Calculations on one He atom in fluorinated silicate glass (SiOF) containing 7 at.% F (Si36F8O68 cell) (at one cell's lowest site, centred 3.17 Å from the nearest atom of the undisturbed glass, closest contact He to O 3.18 Å) with PBE0-D3(BJ) on r2SCAN+rVV10 geometries (remark: not checked against measurements; the glass is a bond-switching model) yield a dissolution energy (referenced to the free gas, negative if favorable) of -0.05 eV.
Calculations on one Ne atom in hydrogen-free a-SiOC containing 9 at.% carbon (Si42C10O64 cell) (at one cell's lowest site, centred 3 Å from the nearest atom of the undisturbed glass, closest contact Ne to O 3.01 Å) with PBE0-D3(BJ) on r2SCAN+rVV10 geometries (remark: not checked against measurements; the glass is a bond-switching model) yield a dissolution energy (referenced to the free gas, negative if favorable) of -0.08 eV.
With PBEsol on r2SCAN geometries, we obtain for a Ge-for-Si substitution in NiSi (Pnma, orthorhombic) (rich limits set by the pure elements or spontaneous vacancies, ignoring other compounds) (remark: not checked against measurements) a solution energy of Ge under Ni-rich conditions, relative to bulk Ge of -0.65 eV and a solution energy of Ge under Si-rich conditions, relative to bulk Ge of 0.53 eV.
Calculations on one CH4 molecule in organosilicate glass (SiCOH) with one methyl group to each Si (modelled as Si22C22O33H66) (at one cell's lowest site, centred 2.81 Å from the nearest atom of the undisturbed glass, closest contact H to H 2.43 Å) with PBE0-D3(BJ) on r2SCAN+rVV10 geometries (remark: not checked against measurements; the glass is a bond-switching model) yield a dissolution energy (referenced to the free gas, negative if favorable) of -0.30 eV.
With PBEsol on rescaled r2SCAN geometries, we obtain for S at a vacancy trap site in W (Im-3m, cubic) (S next to 9 W, including the vacancy's formation, S taken from H2S with release of H2) (remark: not checked against measurements) an energy of solution ΔE_sol (ZPE not included) of 2.20 eV and a solution energy including r2SCAN zero-point energy of 2.10 eV.
Calculations on interstitial Si in NbN (P-6m2) with RPBE on r2SCAN geometries (remark: not checked against measurements) yield an impurity formation energy of Si with μ_Si = E_bulk(Si) of 7.98 eV.
Calculations on one Ar atom in SiO2 (amorphous, low density) (at one cell's lowest site, centred 3.37 Å from the nearest atom of the undisturbed glass, closest contact Ar to O 3.38 Å) with rev-vdW-DF2 on r2SCAN+rVV10 geometries (remark: not checked against measurements; the glass is a bond-switching model) yield a dissolution energy (referenced to the free gas, negative if favorable) of -0.19 eV.
Calculations on O at a vacancy trap site in Ni (Fm-3m, cubic) (ferromagnetic, O next to 4 Ni, including the vacancy's formation, O taken from H2O with release of H2) with RPBE (remark: not checked against measurements) yield an energy of solution ΔE_sol (ZPE not included) of 3.38 eV and a solution energy E_sol including zero-point energy of 3.14 eV.
Calculations on O trapped at a vacancy of N in TiAlN2 (I41/amd) (O next to 3 Al and 3 Ti, including the vacancy's formation, O taken from H2O with release of H2, removed N referred to the pure element) with PBEsol on rescaled r2SCAN geometries (remark: not checked against measurements) yield an energy of solution ΔE_sol (ZPE not included) of 0.95 eV and a solution energy including r2SCAN zero-point energy of 0.73 eV.
Calculations on amorphous SiOₓ (x = 1.5) containing one interstitial Al atom (charge +2, Fermi level at mid-gap, mean over cells' lowest sites) with DD-PBE0 on r2SCAN geometries (remark: not checked against measurements; the glass is a bond-switching model; charge or spin leaves the guest in some cells) yield a solution energy with a gas-phase Al atom as reference of 0.30 eV.
With RPBE on rescaled r2SCAN geometries, we obtain for an O interstitial defect in Hf (P63/mmc, hexagonal) (most stable site, O next to 6 Hf, O taken from H2O with release of H2) (remark: the same calculation in r2SCAN missed its lab check on heats of solution) an energy of solution ΔE_sol (ZPE not included) of -2.62 eV and a solution energy including r2SCAN zero-point energy of -2.84 eV.
With r²SCAN, we obtain for Bi_i in amorphous Si3N4 (charge +3, Fermi level at mid-gap, mean over cells' lowest sites) (remark: not checked against measurements; a learned potential made the glass; the guest binds to a flaw of the glass in some cells) a solution energy with bulk bismuth as the reference state of 5.07 eV and a solution energy with a gas-phase Bi atom as reference of 2.79 eV.
With rev-vdW-DF2 on r2SCAN+rVV10 geometries, we obtain for one Ar atom in methylated silica glass (SiCOH) with three Si atoms for every two methyl groups (simulation cell Si27C18O45H54) (at one cell's lowest site, centred 2.79 Å from the nearest atom of the undisturbed glass, closest contact Ar to H 2.89 Å) (remark: not checked against measurements; the glass is a bond-switching model) a dissolution energy (referenced to the free gas, negative if favorable) of -0.23 eV.
With r2SCAN+rVV10, we obtain for one HF molecule in non-crystalline SiO2 with 1 mol of OH per 6 mol of Si (simulation cell Si36O75H6) (at one cell's lowest site, centred 2.06 Å from the nearest atom of the undisturbed glass, closest contact H to O 1.59 Å) (remark: not checked against measurements; the glass is a bond-switching model) a dissolution energy (referenced to the free gas, negative if favorable) of -0.74 eV and a ZPE term in the dissolution energy of 0.08 eV.
Calculations on Ru_i in amorphous HfAl2O5 (charge +3, Fermi level at mid-gap, mean over cells' lowest sites) with HSE06 on r2SCAN geometries (remark: not checked against measurements; a learned potential made the glass; the glass settled further in some cells) yield a solution energy with a gas-phase Ru atom as reference of -2.73 eV.
With r²SCAN, we obtain for a Cl interstitial defect in TiSi2 (Fddd, orthorhombic) (most stable site, Cl takes a site of Si and pushes that atom out, Cl next to 5 Ti and 10 Si, host Si displaced off the lattice sites, Cl taken from HCl with release of H2) (remark: not checked against measurements) an energy of solution ΔE_sol (ZPE not included) of 4.36 eV and a solution energy E_sol including zero-point energy of 4.35 eV.
Calculations on one HF molecule in non-crystalline SiCN hydrogenated to 21 at.% H (cell formula Si46N32C26H28) (at one cell's lowest site, centred 2.01 Å from the nearest atom of the undisturbed glass, closest contact H to N 1.62 Å) with r2SCAN+rVV10 (remark: not checked against measurements; the glass is a bond-switching model; for the intact gas, which may also react with the glass) yield a dissolution energy (referenced to the free gas, negative if favorable) of -0.79 eV and a ZPE term in the dissolution energy of 0.06 eV.
Calculations on a Ni interstitial defect in Mo2C (Pbcn, orthorhombic) with optB86b-vdW on r2SCAN geometries (remark: not checked against measurements) yield an impurity formation energy of Ni with μ_Ni = E_bulk(Ni) of 3.01 eV.
Calculations on B trapped at a vacancy of C in TaC (Fm-3m) (B next to 6 Ta, including the vacancy's formation, B taken from α-rhombohedral B, removed C referred to the pure element) with r²SCAN (remark: not checked against measurements) yield an energy of solution ΔE_sol (ZPE not included) of -0.04 eV.
With PBEsol on r2SCAN geometries, we obtain for In_i in amorphous Si4O5N2 (charge +1, Fermi level at mid-gap, mean over cells' lowest sites) (remark: not checked against measurements; a learned potential made the glass) a solution energy with bulk indium as the reference state of 0.73 eV and a solution energy with a gas-phase In atom as reference of -2.00 eV.
Calculations on a Mo interstitial defect in Ti2AlN (P63/mmc, hexagonal) with RPBE on r2SCAN geometries (remark: not checked against measurements; it pushes an atom of Al off its site) yield an impurity formation energy of Mo with μ_Mo = E_bulk(Mo) of 3.21 eV.
With RPBE on r2SCAN geometries, we obtain for a Zn-for-N substitution in TiN (Fm-3m, cubic) (remark: not checked against measurements) a defect formation energy of dissolved Zn, chemical potentials set by bulk Zn and N2 of 6.40 eV.
Calculations on Ru interstitial in hydrogenated amorphous silicon carbonitride (a-SiCN:H, 39 at.% H) (charge -1, Fermi level at mid-gap, mean over cells' lowest sites) with r²SCAN (remark: not checked against measurements; the glass is a bond-switching model) yield a solution energy with bulk ruthenium as the reference state of 2.79 eV and a solution energy with a gas-phase Ru atom as reference of -3.48 eV.
With r2SCAN+rVV10 on r2SCAN geometries, we obtain for an Ru atom inserted into amorphous SiBCN containing 8% H (charge -1, Fermi level at mid-gap, mean over cells' lowest sites) (remark: not checked against measurements; the glass is a bond-switching model; the guest binds to a flaw of the glass in some cells; the glass settled further in some cells) a solution energy with bulk ruthenium as the reference state of 1.52 eV and a solution energy with a gas-phase Ru atom as reference of -5.15 eV.
Calculations on one CH4 molecule in non-crystalline SiCN hydrogenated to 39 at.% H (cell formula Si36N22C28H54) (at one cell's lowest site, centred 2.81 Å from the nearest atom of the undisturbed glass, closest contact H to H 2.33 Å) with rev-vdW-DF2 on r2SCAN+rVV10 geometries (remark: not checked against measurements; the glass is a bond-switching model) yield a dissolution energy (referenced to the free gas, negative if favorable) of -0.33 eV.
With rev-vdW-DF2 on r2SCAN+rVV10 geometries, we obtain for one NO molecule in a-Si4O5N2 (at one cell's lowest site, centred 2.6 Å from the nearest atom of the undisturbed glass, closest contact N to O 2.75 Å) (remark: not checked against measurements; a learned potential made the glass; the search can miss sites where the gas takes an electron or reacts) a dissolution energy (referenced to the free gas, negative if favorable) of -0.24 eV.
Calculations on a Na-for-W substitution in WC (P-6m2, hexagonal) with optB86b-vdW on r2SCAN geometries (remark: not checked against measurements; may not be converged with the cell's size) yield an E_sol(Na), μ_Na = E_bulk(Na), μ_W = E_bulk(W) of 6.39 eV.
Calculations on one HF molecule in a-SiOCN containing 11 at.% H (Si40O40N18C10H14 cell) (at one cell's lowest site, centred 2.18 Å from the nearest atom of the undisturbed glass, closest contact H to O 1.50 Å) with r2SCAN+rVV10 (remark: not checked against measurements; the glass is a bond-switching model; for the intact gas, which may also react with the glass) yield a dissolution energy (referenced to the free gas, negative if favorable) of -0.78 eV and a ZPE term in the dissolution energy of 0.07 eV.
Calculations on Ta on W's site in WSi2 (I4/mmm) with optB86b-vdW on r2SCAN geometries (remark: not checked against measurements; may not be converged with the cell's size) yield an E_sol(Ta), μ_Ta = E_bulk(Ta), μ_W = E_bulk(W) of -0.26 eV.
Calculations on an extra Al atom in amorphous Ti35Al15N50 (relaxed from the largest voids, mean over sites) with RPBE on r2SCAN geometries (remark: not checked against measurements; a learned potential made the glass) yield a solution energy with bulk aluminum as the reference state of 0.63 eV.
Calculations on one Kr atom in a-SiBCN containing 8 at.% H (Si28B24N54C8H10 cell) (at one cell's lowest site, centred 3.1 Å from the nearest atom of the undisturbed glass, closest contact Kr to H 3.17 Å) with r2SCAN+rVV10 (remark: not checked against measurements; the glass is a bond-switching model; bonds of the glass change; counted from a lower form of the glass) yield a dissolution energy (referenced to the free gas, negative if favorable) of -0.29 eV and a ZPE term in the dissolution energy of 0.01 eV.
Calculations on one Ar atom in amorphous sp² network of BN (at one cell's lowest site, centred 2.85 Å from the nearest atom of the undisturbed glass, closest contact Ar to B 3.09 Å) with PBE0-D3(BJ) on r2SCAN+rVV10 geometries (remark: not checked against measurements; the glass is a bond-switching model; bonds of the glass change; counted from a lower form of the glass) yield a dissolution energy (referenced to the free gas, negative if favorable) of -0.14 eV.